Calculated properties

Task: estimate the RPBE on rescaled rev-vdW-DF2 geometries result for F diffusion toward the bulk at the Si-terminated (111) surface of C54 TiSi2 (axes a < b < c, 1.5 F atoms/nm², from its most stable site up to 2.15 Å deep to that 2.15 to 4.3 Å deep) (remark: not checked against measurements; the clean surface is partly reconstructed; a lower route may have been missed; not the effective barrier, as the route passes a lower minimum that would trap the atom).
Answer: saddle-point energy relative to the initial site, ZPE not included 0.59 eV

Task: estimate the BEEF-vdW on rescaled rev-vdW-DF2 geometries result for fluorine outdiffusion at the molybdenum (100) surface (θ_F = 10.1 nm⁻² (8 atoms/cell), least-bound atom, IS: lowest minimum at depth 2.15–4.3 Å, FS: lowest subsurface minimum at depth ≤ 2.15 Å, rest of the adlayer still adsorbed) (remark: not checked against measurements; not the effective barrier, as the route passes a lower minimum that would trap the atom).
Answer: saddle-point energy relative to the initial site, ZPE not included 0.04 eV

Task: estimate the rev-vdW-DF2 result for diffusion of subsurface N toward the Al-terminated RuAl(100) surface (N coverage 9.8 atoms/nm² (7 per cell), most weakly bound atom moving from its most stable subsurface site (depth ≤ 2.15 Å) to its most stable surface site, the rest staying adsorbed) (remark: not checked against measurements; not the effective barrier, as the route passes a lower minimum that would trap the atom).
Answer: saddle-point energy relative to the initial site, ZPE not included 1.90 eV

Task: estimate the BEEF-vdW on rescaled rev-vdW-DF2 geometries result for inward diffusion of N at the stepped Rh(211) surface (1.4 N atoms/nm², from its most stable site up to 2.15 Å deep to that 2.15 to 4.3 Å deep) (remark: not checked against measurements; not the effective barrier, as the route passes a lower minimum that would trap the atom).
Answer: saddle-point energy relative to the initial site, ZPE not included 2.11 eV